Simulation summary

* LiRhTe2 in R-3m: r2SCAN mean atomic volume 23 Å³ per atom
* Pb₃S₂BrCl in Cm: LDA mean atomic volume 29 Å³ per atom